DFT results

crystal, system, theory, remark, result
"6-atom Au cluster on CH3-terminated Si(111), with one CH3 per top-layer Si atom", "most stable configuration found, no reaction with the surface", r2SCAN+rVV10, "this method missed its lab check; may include a change of the surface itself; a larger cell may hold a lower, longer shape; the program warned about an electronic state", detachment energy of one atom to an isolated adatom 3.06 eV
"Au_5/TiN(111)-Ti (clean surface, Ti-terminated)", "most stable configuration found, no reaction with the surface", r2SCAN+rVV10, this method missed its lab check; the program warned about an electronic state; the slab's magnetism may be an artefact, detachment energy of one atom to an isolated adatom 0.10 eV
"a 6-atom W cluster on a free monolayer of MoS2, with one top S in 16 missing", "lowest form found, unreacted with the surface", GGA-PBEsol, the same calculation in r2SCAN+rVV10 missed its lab check; each separated part has a vacancy of its own; rests on an intact structure that is metastable against reacting with the surface, detachment energy of one atom to an isolated adatom 1.14 eV; reaction energy for dissociation into adsorbed fragments of 4 and 2 atoms 2.33 eV; reaction energy for dissociation into adsorbed fragments of 3 and 3 atoms 2.85 eV
Ni_5 cluster on hydroxylated α-Al2O3(0001) with 15.3 bridging OH groups per nm², "most stable configuration found, no reaction with the surface", r2SCAN+rVV10, this method missed its lab check; may include a change of the surface itself; a much lower form may have been missed, detachment energy of one atom to an isolated adatom 2.13 eV